DFT results

compound	symmetry	case	method	remark	result
RbCaH3	Pm-3m	-	DFT (r2SCAN)	-	electronic permittivity 2.96; ionic permittivity 6.74; refractive index 1.72; birefringence 0.000; reflectance below the gap 0.070; electronic polarisability 8.69 Å³ per formula unit
HfTi2Pt4Sb4	I-42m	holes	r2SCAN + spin-orbit coupling	The undoped crystal's own electrons and holes change the coefficient by 10 μV/K or more up to 10¹⁹ per cm³ at 900 K, and the second set's often at heavier doping and lower temperature too. Those values hang on the gap, and on giving electrons and holes the same relaxation time. HSE06 gives these bands a gap of 1.36 eV	Seebeck coefficient at 900 K (doping 1e+18 per cm³) 270 μV/K; Seebeck coefficient at 900 K (doping 1e+19 per cm³) 542 μV/K; Seebeck coefficient at 900 K (doping 1e+20 per cm³) 367 μV/K; Seebeck coefficient at 900 K (doping 1e+21 per cm³) 181 μV/K